Computed values

At the r2SCAN level, a Ga atom (bonded to 5 O; 3.86 Å from the defect) at an O vacancy (charge 0; the missing O was bonded to 3 Ga; nearest metals Ga at 1.5 Å, In at 2.2 Å, Ga at 2.8 Å, Ga at 2.9 Å and Ga at 3.4 Å) in non-crystalline In-Ga oxide of metal composition In:Ga = 1:2 (remark: such values missed their lab check; a learned potential made the glass) shows a quadrupole coupling C_Q of ⁷¹Ga of 12.9 MHz and a field-gradient asymmetry η of 0.13. At the HSE06 on r2SCAN geometries level, a Ga atom (bonded to 5 O; 3.22 Å from the defect) at interstitial H (charge -1; as H on metal; nearest metals Ga at 1.8 Å, In at 1.9 Å, Ga at 2.2 Å, Ga at 3.2 Å and Ga at 3.3 Å) in amorphous In-Ga-Zn oxide (In:Ga:Zn = 1:4:1) (remark: such values missed their lab check; a learned potential made the glass; usually not the lowest form at this charge; includes a lasting rearrangement of the glass) shows a quadrupole coupling C_Q of ⁷¹Ga of -15.3 MHz.